Calculated properties

ωB97M-V//r2SCAN+rVV10 gives the reaction Y(OCH3)* + CH3OH(g) → Y(OCH3)2* + H* (on O) at a top Y atom (originally bonded to 5 O) on adsorbate-free Y₂O₃(111) (bixbyite) (A = 1.94 nm² per surface cell) (remark: not checked against measurements; a state may be metastable) a reaction energy of the ligand's uptake of -1.79 eV.

r2SCAN+rVV10 predicts that the reaction Al(acac)* + F* + Hacac(g) → Al(acac)2* + HF(g) at a top Al atom (originally bonded to 6 F) on α-AlF₃(011̄2), six-coordinated site (A = 1.92 nm² per surface cell) (remark: not checked against measurements; a state may be metastable) has a reaction energy of the ligand's uptake of -0.09 eV.

rev-vdW-DF2//r2SCAN+rVV10 gives the reaction GaBr* + F* + HBr(g) → GaBr2* + HF(g) at the added Ga atom (originally bonded to 6 F) on GaF₃(011̄2) carrying one additional GaF₃ formula unit (A = 2.01 nm² per surface cell) (remark: not checked against measurements; a state may be metastable) a reaction energy of the ligand's uptake of -0.37 eV.

HSE06-D3(BJ)//r2SCAN+rVV10 gives the reaction In(dmae)* + F* + Hdmae(g) → In(dmae)2* + HF(g) (dmae = 2-dimethylaminoethoxide) at a top In atom (originally bonded to 3 O and 3 F) on fluorinated bixbyite In2O3(111), with 3.4 F per nm² (1.78 nm² cell) (remark: not checked against measurements; a state may be metastable; crowded by its periodic images) a reaction energy of the ligand's uptake of -0.28 eV.

HSE06-D3(BJ)//r2SCAN+rVV10 predicts that the reaction Ga(NMe2)* + Cl* + HNMe2(g) → Ga(NMe2)2* + HCl(g) at a top Ga atom (originally bonded to 3 N and 2 Cl) on GaN(0001) with 75 % Cl coverage relative to top-layer Ga (A = 1.05 nm² per surface cell) (remark: not checked against measurements; a state may be metastable; the polar slab has an unscreened field) has a reaction energy of the ligand's uptake of 2.29 eV.

HSE06-D3(BJ)//r2SCAN+rVV10 gives the reaction Zr* + CH3CN(g) → Zr(CH3CN)* at a top Zr atom (originally bonded to 6 F; already out on the surface, 6.4 Å from its lattice site) on fluorine-terminated m-ZrO₂(1̄11) with a F surface density of 18.0 nm⁻² (with surface reconstruction, 1.33 nm² surface cell) (remark: not checked against measurements; includes a rearrangement of the surface; the surface has many rebuilt forms, and lower ones may exist; the surface is metastable, as it has a lower form) a reaction energy of the ligand's uptake of -1.42 eV.

rev-vdW-DF2//r2SCAN+rVV10 gives the reaction Ti(OiPr)* + iPrOH(g) → Ti(OiPr)2* + H* (on O) at a top Ti atom (originally bonded to 5 O) on clean rutile TiO₂(110) surface (A = 1.15 nm² per surface cell) (remark: not checked against measurements; a state may be metastable; sensitive to the slab's thickness) a reaction energy of the ligand's uptake of 0.00 eV.

rev-vdW-DF2//r2SCAN+rVV10 gives the reaction Ni* + pyridine(g) → Ni(py)* (py = pyridine) at a top Ni atom (originally bonded to 5 F) on (110) surface of NiF₂ (A = 1.20 nm² per surface cell) (remark: not checked against measurements) a reaction energy of the ligand's uptake of -1.85 eV.

HSE06-D3(BJ)//r2SCAN+rVV10 predicts that the reaction HfBr3* + F* + SiBr4(g) → HfBr4* + SiFBr3(g) at a top Hf atom (originally bonded to 6 F) on amorphous HfOF2 (1.39 nm² cell) (remark: not checked against measurements; a state may be metastable; one site of one small amorphous model) has a reaction energy of the ligand's uptake of 0.12 eV.

r2SCAN+rVV10 gives the reaction La* + Htfac(g) → La(tfac)* + H* (on O) (tfac = trifluoroacetylacetonate) at a top La atom (originally bonded to 6 O) on clean hexagonal La₂O₃(0001) surface (A = 1.20 nm² per surface cell) (remark: not checked against measurements) a reaction energy of the ligand's uptake of -2.12 eV.

rev-vdW-DF2//r2SCAN+rVV10 predicts that the reaction Fe* + F* + SiBr4(g) → FeBr* + SiFBr3(g) at a top Fe atom (originally bonded to 5 F) on FeF3(01-12) at its fivefold site (1.33 nm² cell) (remark: not checked against measurements; a state may be metastable) has a reaction energy of the ligand's uptake of -0.72 eV.

r2SCAN+rVV10 gives the reaction Zn* + PEt3(g) → Zn(PEt3)* at a top Zn atom (originally bonded to 4 Cl) on δ-ZnCl2(100) (1.82 nm² cell) (remark: not checked against measurements) a reaction energy of the ligand's uptake of -1.29 eV.

ωB97M-V//r2SCAN+rVV10 predicts that the reaction Sr* + PEt3(g) → Sr(PEt3)* at a top Sr atom (originally bonded to 7 F) on (111) surface of SrF₂ (A = 1.29 nm² per surface cell) (remark: not checked against measurements) has a reaction energy of the ligand's uptake of -0.75 eV.

HSE06-D3(BJ)//r2SCAN+rVV10 gives the reaction CuCl(NH3)* + NH3(g) → CuCl(NH3)2* at a top Cu atom (originally bonded to 1 O) on adsorbate-free Cu₂O(111) (A = 1.24 nm² per surface cell) (remark: not checked against measurements; a state may be metastable; another spin state is close in energy; its electronic state is in doubt) a reaction energy of the ligand's uptake of -1.03 eV.

ωB97M-V//r2SCAN+rVV10 predicts that the reaction Sn(SCH3)3* + F* + CH3SH(g) → Sn(SCH3)4* + HF(g) at a top Sn atom (originally bonded to 6 F) on (001) surface of SnF₄ (A = 1.65 nm² per surface cell) (remark: not checked against measurements; a state may be metastable) has a reaction energy of the ligand's uptake of -0.02 eV.

r2SCAN+rVV10 predicts that the reaction Cu* + PMe3(g) → Cu(PMe3)* at a top Cu atom (originally bonded to 3 I) on (110) surface of CuI (A = 1.52 nm² per surface cell) (remark: not checked against measurements; includes a rearrangement of the surface) has a reaction energy of the ligand's uptake of -1.42 eV.

HSE06-D3(BJ)//r2SCAN+rVV10 predicts that the reaction Sc* + H(Me2amd)(g) → Sc(Me2amd)* + H* (on O) (Me2amd = N,N'-dimethylacetamidinate) at a top Sc atom (originally bonded to 5 O) on adsorbate-free Sc₂O₃(111) (bixbyite) (A = 1.67 nm² per surface cell) (remark: not checked against measurements; a state may be metastable) has a reaction energy of the ligand's uptake of -1.88 eV.

ωB97M-V//r2SCAN+rVV10 gives the reaction Zn(NMe3)* + NMe3(g) → Zn(NMe3)2* at a top Zn atom (originally bonded to 5 F) on ZnF2(110) (1.65 nm² cell) (remark: not checked against measurements; a state may be metastable) a reaction energy of the ligand's uptake of 0.29 eV.

rev-vdW-DF2//r2SCAN+rVV10 gives the reaction Pb* + F* + C2H6(g) → Pb(C2H5)* + HF(g) at a top Pb atom (originally bonded to 7 F) on PbF₂(111) in the β phase (A = 1.35 nm² per surface cell) (remark: not checked against measurements; may include a rearrangement of the surface) a reaction energy of the ligand's uptake of 3.06 eV.

rev-vdW-DF2//r2SCAN+rVV10 gives the reaction Sn* + F* + CF3COOH(g) → Sn(CF3COO)* + HF(g) at a top Sn atom (originally bonded to 5 O and 1 F) on SnO₂(110) (rutile, fluorinated, F coverage 9.3 nm⁻²) (A = 1.29 nm² per surface cell) (remark: not checked against measurements; sensitive to the slab's thickness) a reaction energy of the ligand's uptake of 0.11 eV.

ωB97M-V//r2SCAN+rVV10 gives the reaction Zr(NMe2)* + F* + Ga(NMe2)3(g) → Zr(NMe2)2* + GaF(NMe2)2(g) at a top Zr atom (originally bonded to 6 F) on amorphous ZrF4 (1.39 nm² cell) (remark: not checked against measurements; a state may be metastable; one site of one small amorphous model) a reaction energy of the ligand's uptake of 0.46 eV.

HSE06-D3(BJ)//r2SCAN+rVV10 predicts that the reaction Mg* + Cl* + Hdmae(g) → Mg(dmae)* + HCl(g) (dmae = 2-dimethylaminoethoxide) at a top Mg atom (originally bonded to 5 Cl) on MgCl2(10-14) (1.56 nm² cell) (remark: not checked against measurements) has a reaction energy of the ligand's uptake of -0.61 eV.

ωB97M-V//r2SCAN+rVV10 predicts that the reaction Ca(OCH3)* + F* + CH3OH(g) → Ca(OCH3)2* + HF(g) at a top Ca atom (originally bonded to 7 F) on (111) surface of CaF₂ (A = 1.52 nm² per surface cell) (remark: not checked against measurements) has a reaction energy of the ligand's uptake of 0.78 eV.

RPBE//r2SCAN+rVV10 predicts that the reaction Hf(C2H5)3* + F* + Zn(C2H5)2(g) → Hf(C2H5)4* + ZnF(C2H5)(g) at a top Hf atom (originally bonded to 6 F) on HfF₄ in amorphous form (A = 1.39 nm² per surface cell) (remark: not checked against measurements; one site of one small amorphous model) has a reaction energy of the ligand's uptake of 1.15 eV.